Computed values

Fe6Co2PtNi (space group P4mm) | PBEsol+SOC | DOS within ~0.2 eV of E_F: 0.838 states/eV per atom | maximum site-projected spin moment: 2.851 μB | largest magnitude of the atomic orbital moment μ_L: 0.071 μB
B2 RhMn | r2SCAN | DOS within ~0.2 eV of E_F: 0.849 states/eV per atom | Fermi velocity averaged over the Fermi surface: 3.979 10⁵ m/s | electron spin polarization in an energy window around E_F: 66.77 % | G_Hill: 89.00 GPa | aggregate Young's modulus Y (VRH): 229.6 GPa | C12: 135.2 GPa
Ta5W3 (space group P4/mmm), -1.6% strain applied along the [001] axis | TASK | DOS within ~0.2 eV of E_F: 0.815 states/eV per atom
Nb4Mn3Fe (space group Pmmm) | r2SCAN | DOS within ~0.2 eV of E_F: 0.526 states/eV per atom | electron spin polarization in an energy window around E_F: 43.37 % | maximum site-projected spin moment: 1.665 μB
Pd2AuAgSn4 (space group P-3m1) | r2SCAN | DOS within ~0.2 eV of E_F: 0.357 states/eV per atom
In2GeO2 (space group I4/mmm) | PBEsol | DOS within ~0.2 eV of E_F: 0.415 states/eV per atom
dihafnium sulfide (space group P63/mmc) | SCAN+rVV10 (remark: doubtful) | DOS within ~0.2 eV of E_F: 0.434 states/eV per atom
BaMgAu (space group P4/nmm) | r2SCAN | DOS within ~0.2 eV of E_F: 0.681 states/eV per atom | G_Hill: 9.44 GPa | aggregate Young's modulus Y (VRH): 23.94 GPa | C11: 50.35 GPa | C12: 23.30 GPa | C13: 15.66 GPa
Ta2Co2SiGe (space group Pm) | HSE06 | DOS within ~0.2 eV of E_F: 0.464 states/eV per atom
Zn3Sb2 (space group C2/m), +2.4% biaxial strain in the (010) plane, other dimensions held | r²SCAN-L (remark: doubtful: the average over energy may be far from the value at the Fermi level itself, and can even change the other way) | DOS within ~0.2 eV of E_F: 0.031 states/eV per atom
Pd3In (space group Pm-3m), +1.2% (110) biaxial strain | r2SCAN | DOS within ~0.2 eV of E_F: 0.759 states/eV per atom | Fermi velocity averaged over the Fermi surface: 3.687 10⁵ m/s | ΔE vs. the undeformed cell: 3.043 meV/atom | avg. in-plane stress (+ = tension): 2.585 GPa
LaIr3B (space group Pm-3m) | mBEEF | DOS within ~0.2 eV of E_F: 0.514 states/eV per atom
ScCuO3 (space group R-3c) | HSE06 | DOS within ~0.2 eV of E_F: 0.161 states/eV per atom
ZrHg2Sb (space group I-4m2), -1.6% (001) biaxial strain | SCAN+rVV10 | DOS within ~0.2 eV of E_F: 0.407 states/eV per atom | Fermi velocity averaged over the Fermi surface: 5.356 10⁵ m/s | ΔE vs. the undeformed cell: 6.095 meV/atom | avg. in-plane stress (+ = tension): -2.976 GPa
HfNiGa (space group P-62m), +3% strain applied along the [0001] axis | r2SCAN | DOS within ~0.2 eV of E_F: 0.379 states/eV per atom
Pt (space group Im-3m) | BEEF-vdW | DOS within ~0.2 eV of E_F: 1.042 states/eV per atom | Fermi velocity averaged over the Fermi surface: 6.416 10⁵ m/s
TaAlGe (space group Cmcm), lattice parameters set to HfAlGe values | rMS-RPBEl | DOS within ~0.2 eV of E_F: 0.320 states/eV per atom
RhAu (space group I41/amd) | PBEsol | DOS within ~0.2 eV of E_F: 1.254 states/eV per atom | Fermi velocity averaged over the Fermi surface: 2.741 10⁵ m/s | electron spin polarization in an energy window around E_F: -6.35 % | maximum site-projected spin moment: 0.795 μB
Zr2TiCN2 (space group P3m1), under +3.6% shear between [0001] and [1-100] | BLYP | DOS within ~0.2 eV of E_F: 0.335 states/eV per atom
Mn2Rh3Ge (space group P-3m1), under 6 GPa | rVV10 | DOS within ~0.2 eV of E_F: 0.294 states/eV per atom | electron spin polarization in an energy window around E_F: 68.97 % | maximum site-projected spin moment: 3.585 μB
Rh2NiCuAl4 (space group Amm2), at 5 GPa | PBEsol | DOS within ~0.2 eV of E_F: 0.372 states/eV per atom
MoRuCoSi3 (space group Pmm2) | vdW-DF-cx | DOS within ~0.2 eV of E_F: 0.477 states/eV per atom
VNi (space group I41/amd) | r2SCAN | DOS within ~0.2 eV of E_F: 0.810 states/eV per atom | Fermi velocity averaged over the Fermi surface: 2.884 10⁵ m/s | electron spin polarization in an energy window around E_F: 30.69 % | maximum site-projected spin moment: 1.151 μB | relative energy E_rel vs. the CsCl-type polymorph: -58.04 meV/atom
TaTiAlMo5 (space group I4mm) | optPBE-vdW | DOS within ~0.2 eV of E_F: 0.938 states/eV per atom
L12 PtCo3, -2.4% (110) biaxial strain, out-of-plane dimension fixed | PBEsol | DOS within ~0.2 eV of E_F: 1.199 states/eV per atom | Fermi velocity averaged over the Fermi surface: 3.165 10⁵ m/s | electron spin polarization in an energy window around E_F: -55.55 % | maximum site-projected spin moment: 1.646 μB | E_MAE (easy axis > 0): 0.113 meV/atom | E_MCA/V (easy axis positive): 1.620 MJ/m³ [measured: unstrained PtCo3 (hexagonal, P63/mmc): magnetic anisotropy constant 2.1 MJ/m³ (298 K)]
SrMgAl3 (space group I-4m2) | HSE06 | DOS within ~0.2 eV of E_F: 0.225 states/eV per atom | G_Hill: 39.33 GPa | aggregate Young's modulus Y (VRH): 93.75 GPa | C11: 86.33 GPa | C12: 32.18 GPa | C13: 27.50 GPa
TiNi2Al (space group Fm-3m) | GAM | DOS within ~0.2 eV of E_F: 0.882 states/eV per atom | Fermi velocity averaged over the Fermi surface: 2.770 10⁵ m/s
TaRuCo2 (space group I4/mmm), +1.6% biaxial strain in the (001) plane, other dimensions held | r2SCAN | DOS within ~0.2 eV of E_F: 0.762 states/eV per atom | Fermi velocity averaged over the Fermi surface: 3.130 10⁵ m/s | ΔE vs. the undeformed cell: 12.31 meV/atom | avg. in-plane stress (+ = tension): 9.575 GPa
Cr2Pt2AgAu3 (space group Fmmm) | BEEF-vdW | DOS within ~0.2 eV of E_F: 0.614 states/eV per atom | electron spin polarization in an energy window around E_F: 73.25 % | maximum site-projected spin moment: 3.683 μB
Fe4Co3Ni (space group I4/mmm), on the lattice of Fe4Ir3Ni | PBEsol | DOS within ~0.2 eV of E_F: 1.184 states/eV per atom | electron spin polarization in an energy window around E_F: -71.93 % | maximum site-projected spin moment: 2.673 μB
ScW5 (space group C2/m) | HISS | DOS within ~0.2 eV of E_F: 0.530 states/eV per atom
Ca2RuCoSn4 (space group Amm2), +0.5% (001) biaxial strain | HSE06 | DOS within ~0.2 eV of E_F: 0.409 states/eV per atom | ΔE vs. the undeformed cell: 0.559 meV/atom | avg. in-plane stress (+ = tension): 0.862 GPa